amorphous GaZnO_x (Ga/Zn = 1/1), Zn atom (bonded to 4 O; 3.25 Å from the defect) at an O vacancy holding two H (charge 0; as two H on metals; the missing O was bonded to 1 Ga and 2 Zn; nearest metals Ga at 1.8 Å, Zn at 2.0 Å, Zn at 2.1 Å, Zn at 2.8 Å and Zn at 3.7 Å)
functional: r2SCAN meta-GGA
remark: not checked against measurements; a learned potential made the glass; with the core hole its sign may differ
initial-state chemical shift of the Zn 1s binding energy from its mean in the defect-free film: -0.41 eV
initial-state Zn 1s core-level binding energy shift relative to the same atom in the defect-free structure: 0.21 eV

amorphous InGaZnO4 (cooled at 3 K/ps), Zn atom (bonded to 4 O; 2.40 Å from the defect) at interstitial H (charge +1; as a hydroxyl; nearest metals Zn at 2.3 Å, Zn at 2.4 Å, Zn at 2.5 Å, Ga at 2.6 Å and In at 2.9 Å)
functional: r2SCAN meta-GGA
remark: not checked against measurements; a learned potential made the glass; includes a lasting rearrangement of the glass; without the cell's charged background, about 0.2 eV higher per unit of positive charge; with the core hole its sign may differ
initial-state chemical shift of the Zn 1s binding energy from its mean in the defect-free film: 0.17 eV
initial-state Zn 1s core-level binding energy shift relative to the same atom in the defect-free structure: -0.38 eV

amorphous In-Ga-Zn oxide (In:Ga:Zn = 1:1:4), Zn atom (with a share of the trapped electrons; neighbours O at 1.97, 2.05 and 2.07 Å; nearest metal Zn at 2.50 Å; 1.58 Å from the defect) at an O vacancy with one H 2.9 Å away (charge -1; as H on metal; the missing O was bonded to 4 Zn; the metals nearest to the vacant site are Zn at 1.1 Å, Zn at 1.6 Å, Zn at 2.2 Å, Zn at 3.2 Å and Zn at 3.3 Å)
functional: r2SCAN meta-GGA
remark: not checked against measurements; a learned potential made the glass; metals trap two of the electrons, and in HSE06 such forms are almost never as stable as charge +1; includes a lasting rearrangement of the glass; without the cell's charged background, about 0.2 eV higher per unit of positive charge; with the core hole its sign may differ
initial-state chemical shift of the Zn 1s binding energy from its mean in the defect-free film: 0.59 eV
initial-state Zn 1s core-level binding energy shift relative to the same atom in the defect-free structure: 0.80 eV

amorphous InZnO_x (In/Zn = 5/1), Zn atom (bonded to 4 O; 3.61 Å from the defect) at interstitial H (charge -1; as H on metal; nearest metals In at 1.7 Å, In at 1.8 Å, In at 2.7 Å, Zn at 3.4 Å and Zn at 3.6 Å)
functional: r2SCAN meta-GGA
remark: not checked against measurements; a learned potential made the glass; usually not the lowest form at this charge; without the cell's charged background, about 0.2 eV higher per unit of positive charge; with the core hole its sign may differ
initial-state chemical shift of the Zn 1s binding energy from its mean in the defect-free film: 0.15 eV
initial-state Zn 1s core-level binding energy shift relative to the same atom in the defect-free structure: 0.12 eV

amorphous In-Zn oxide (In:Zn = 1:1), Zn atom (neighbours O at 1.95, 2.02 and 2.02 Å; H at 1.60 Å; nearest metal Zn at 2.77 Å; 1.6 Å from the defect) at an O vacancy holding one H (charge +1; as H on metal; the missing O was bonded to 1 In and 2 Zn; nearest metals Zn at 1.8 Å, Zn at 1.9 Å, In at 2.4 Å, In at 3.4 Å and Zn at 3.5 Å)
functional: r2SCAN meta-GGA
remark: not checked against measurements; a learned potential made the glass; without the cell's charged background, about 0.2 eV higher per unit of positive charge; with the core hole its sign may differ
initial-state chemical shift of the Zn 1s binding energy from its mean in the defect-free film: 0.77 eV
initial-state Zn 1s core-level binding energy shift relative to the same atom in the defect-free structure: 1.01 eV

a-InGaZnO (In:Ga:Zn = 2:1:3), Zn atom (bonded to 4 O; 2.77 Å from the defect) at interstitial H (charge -1; as H on metal; nearest metals Zn at 1.7 Å, Zn at 1.9 Å, Zn at 2.5 Å, Zn at 2.8 Å and Zn at 3.1 Å)
functional: r2SCAN meta-GGA
remark: not checked against measurements; a learned potential made the glass; usually not the lowest form at this charge; includes a lasting rearrangement of the glass; without the cell's charged background, about 0.2 eV higher per unit of positive charge; with the core hole its sign may differ
initial-state chemical shift of the Zn 1s binding energy from its mean in the defect-free film: 0.20 eV
initial-state Zn 1s core-level binding energy shift relative to the same atom in the defect-free structure: -0.06 eV

amorphous InZnO_x (In/Zn = 2/1), Zn atom (bonded to 4 O; 2.82 Å from the defect) at interstitial H (charge +1; as a hydroxyl; nearest metals In at 2.6 Å, In at 2.6 Å, In at 2.6 Å, In at 2.7 Å and Zn at 2.8 Å)
functional: r2SCAN meta-GGA
remark: not checked against measurements; a learned potential made the glass; includes a lasting rearrangement of the glass; without the cell's charged background, about 0.2 eV higher per unit of positive charge; with the core hole its sign may differ
initial-state chemical shift of the Zn 1s binding energy from its mean in the defect-free film: 0.15 eV
initial-state Zn 1s core-level binding energy shift relative to the same atom in the defect-free structure: 0.28 eV

a-InGaZnO (In:Ga:Zn = 5:1:3), Zn atom (neighbours O at 1.96, 1.96 and 1.98 Å; H at 1.62 Å; nearest metal Zn at 2.69 Å; 1.62 Å from the defect) at an O vacancy holding one H (charge +1; as H on metal; the missing O was bonded to 3 In and 1 Zn; nearest metals Zn at 1.9 Å, In at 2.1 Å, In at 2.2 Å, In at 2.8 Å and Zn at 3.0 Å)
functional: r2SCAN meta-GGA
remark: not checked against measurements; a learned potential made the glass; without the cell's charged background, about 0.2 eV higher per unit of positive charge; with the core hole its sign may differ
initial-state chemical shift of the Zn 1s binding energy from its mean in the defect-free film: 0.69 eV
initial-state Zn 1s core-level binding energy shift relative to the same atom in the defect-free structure: 0.81 eV

amorphous GaZnO_x (Ga/Zn = 1/5), Zn atom (neighbours O at 1.97, 2.01 and 2.07 Å; H at 1.62 Å; nearest metal Zn at 2.82 Å; 1.62 Å from the defect) at interstitial H (charge -1; as H on metal; nearest metals Zn at 1.6 Å, Zn at 1.7 Å, Zn at 2.5 Å, Zn at 3.0 Å and Ga at 3.0 Å)
functional: r2SCAN meta-GGA
remark: not checked against measurements; a learned potential made the glass; usually not the lowest form at this charge; includes a lasting rearrangement of the glass; without the cell's charged background, about 0.2 eV higher per unit of positive charge; with the core hole its sign may differ
initial-state chemical shift of the Zn 1s binding energy from its mean in the defect-free film: 0.30 eV
initial-state Zn 1s core-level binding energy shift relative to the same atom in the defect-free structure: 0.29 eV

a-InGaZnO (In:Ga:Zn = 1:1:2), Zn atom (bonded to 4 O; 3.89 Å from the defect) at an O vacancy (charge 0; the missing O was bonded to 2 Ga and 1 Zn; nearest metals Ga at 1.5 Å, Ga at 1.7 Å, Zn at 2.0 Å, Zn at 3.5 Å and Ga at 3.6 Å)
functional: r2SCAN meta-GGA
remark: not checked against measurements; a learned potential made the glass; with the core hole its sign may differ
initial-state chemical shift of the Zn 1s binding energy from its mean in the defect-free film: -0.46 eV
initial-state Zn 1s core-level binding energy shift relative to the same atom in the defect-free structure: 0.10 eV

amorphous GaZnO_x (Ga/Zn = 1/2), Zn atom (bonded to 4 O; 3.33 Å from the defect) at interstitial H (charge +1; as a hydroxyl; nearest metals Zn at 2.3 Å, Zn at 2.4 Å, Ga at 2.6 Å, Zn at 2.7 Å and Zn at 3.1 Å)
functional: r2SCAN meta-GGA
remark: not checked against measurements; a learned potential made the glass; includes a lasting rearrangement of the glass; without the cell's charged background, about 0.2 eV higher per unit of positive charge; with the core hole its sign may differ
initial-state chemical shift of the Zn 1s binding energy from its mean in the defect-free film: -0.06 eV
initial-state Zn 1s core-level binding energy shift relative to the same atom in the defect-free structure: -0.01 eV

amorphous InZnO_x (In/Zn = 1/2), Zn atom (bonded to 3 O; to 4 O without the defect; 2.46 Å from the defect) at an O vacancy (charge 0; the missing O was bonded to 5 Zn; nearest metals Zn at 1.7 Å, Zn at 1.8 Å, Zn at 2.0 Å, Zn at 2.1 Å and Zn at 2.5 Å)
functional: r2SCAN meta-GGA
remark: not checked against measurements; a learned potential made the glass; it may ionize in a larger cell; with the core hole its sign may differ
initial-state chemical shift of the Zn 1s binding energy from its mean in the defect-free film: 0.60 eV
initial-state Zn 1s core-level binding energy shift relative to the same atom in the defect-free structure: 0.48 eV

amorphous InZnO_x (In/Zn = 1/3), Zn atom (bonded to 4 O; 2.50 Å from the defect) at an O vacancy (charge +2; the missing O was bonded to 1 In and 2 Zn; nearest metals Zn at 2.2 Å, In at 2.2 Å, Zn at 2.2 Å, Zn at 2.5 Å and Zn at 2.8 Å)
functional: r2SCAN meta-GGA
remark: not checked against measurements; a learned potential made the glass; without the cell's charged background, about 0.2 eV higher per unit of positive charge; with the core hole its sign may differ
initial-state chemical shift of the Zn 1s binding energy from its mean in the defect-free film: 0.04 eV
initial-state Zn 1s core-level binding energy shift relative to the same atom in the defect-free structure: 0.21 eV

a-InGaZnO (In:Ga:Zn = 2:3:1), Zn atom (bonded to 4 O; 3.89 Å from the defect) at interstitial H (charge -1; as a hydroxyl; nearest metals In at 2.6 Å, In at 2.7 Å, In at 2.7 Å, In at 2.8 Å and In at 2.9 Å)
functional: r2SCAN meta-GGA
remark: not checked against measurements; a learned potential made the glass; it may ionize in a larger cell; metals trap two of the electrons, and in HSE06 such forms are almost never as stable as charge +1; includes a lasting rearrangement of the glass; without the cell's charged background, about 0.2 eV higher per unit of positive charge; with the core hole its sign may differ
initial-state chemical shift of the Zn 1s binding energy from its mean in the defect-free film: 0.12 eV
initial-state Zn 1s core-level binding energy shift relative to the same atom in the defect-free structure: 0.09 eV

amorphous In-Ga-Zn oxide (In:Ga:Zn = 1:3:6), Zn atom (bonded to 4 O; 3.50 Å from the defect) at an O vacancy (charge 0; the missing O was bonded to 1 In, 1 Ga and 2 Zn; nearest metals Zn at 1.6 Å, Zn at 1.7 Å, In at 2.2 Å, Ga at 2.4 Å and Zn at 2.8 Å)
functional: r2SCAN meta-GGA
remark: not checked against measurements; a learned potential made the glass; with the core hole its sign may differ
initial-state chemical shift of the Zn 1s binding energy from its mean in the defect-free film: -0.28 eV
initial-state Zn 1s core-level binding energy shift relative to the same atom in the defect-free structure: -0.01 eV

amorphous GaZnO_x (Ga/Zn = 2/1), Zn atom (bonded to 4 O; 2.33 Å from the defect) at interstitial H (charge -1; as a hydroxyl; nearest metals Zn at 2.3 Å, Ga at 2.4 Å, Ga at 2.5 Å, Zn at 2.6 Å and Ga at 3.3 Å)
functional: r2SCAN meta-GGA
remark: not checked against measurements; a learned potential made the glass; it may ionize in a larger cell; metals trap two of the electrons; without the cell's charged background, about 0.2 eV higher per unit of positive charge; with the core hole its sign may differ
initial-state chemical shift of the Zn 1s binding energy from its mean in the defect-free film: 0.07 eV
initial-state Zn 1s core-level binding energy shift relative to the same atom in the defect-free structure: -0.34 eV